compound; case; method; remark; BE(Ru 3d5/2) relative to the Fermi edge with single-line experimental calibration [eV]; binding energy offset of the ruthenium 3d5/2 photoemission peak from the substrate's own peak [eV]
Ru(0001) with one fcc-bound H atom per top-layer Ru atom; "surface Ru atom (bonded to 3 H and 9 Ru, and to Al of the adsorbate; 0.1 Å above the adsorbate-free surface's top heavy atom) beside intact adsorbed Al(NMe2)3, adsorbed at an areal density of 0.99/nm²"; PBEsol ΔSCF on r2SCAN+rVV10 geometries; "its lab check passed, but had no case like this; a bond of the surface opens"; 279.81; -0.18